Calculated properties

At the r²SCAN+rVV10 level, Rb₂CuNbTe₄ (space group Fddd) shows a crystallographic density D_x of 4.81 g/cm3, a decomposition energy (negative if stable) of 0 meV per atom and a cohesive energy of 3.60 eV per atom. At the r²SCAN+rVV10 level, CaLa2Sb2Te3 (space group P4/nmm) shows a crystallographic density D_x of 6.27 g/cm3, a decomposition energy (negative if stable) of 15 meV per atom, a cohesive energy of 4.56 eV per atom and an electronic density of states at the Fermi level N(E_F) of 0.15 per eV per atom. At the DFT-r2SCAN level, Hf₃Pb₂C₂ (space group R3̄m) shows a crystallographic density D_x of 12.15 g/cm3, a decomposition energy (negative if stable) of 69 meV per atom, a cohesive energy of 6.39 eV per atom and an electronic density of states at the Fermi level N(E_F) of 0.65 per eV per atom. According to r²SCAN+rVV10, In₁₃CmSe₂₁ (space group P1) has a crystallographic density D_x of 6.04 g/cm3, a decomposition energy (negative if stable) of 26 meV per atom and a cohesive energy of 3.47 eV per atom. At the r²SCAN+rVV10 level, PaOI₃ (space group C2/m) shows a crystallographic density D_x of 5.99 g/cm3, a decomposition energy (negative if stable) of -28 meV per atom and a cohesive energy of 4.71 eV per atom. At the r²SCANh level, Lu₇GeNb₇WO₃₂ (space group P1) shows a crystallographic density D_x of 7.69 g/cm3 and a decomposition energy (negative if stable) of 30 meV per atom. According to DFT-r2SCAN, calcium iridate (space group R3̄) (spin-paired calculation) has a crystallographic density D_x of 7.40 g/cm3, a cohesive energy of 5.32 eV per atom and an electronic density of states at the Fermi level N(E_F) of 0.792 per eV per atom. At the DFT-r2SCAN level, LiLa2CuO2Se2 (space group P4/nmm) shows a crystallographic density D_x of 6.02 g/cm3, a decomposition energy (negative if stable) of 2 meV per atom and a cohesive energy of 5.47 eV per atom.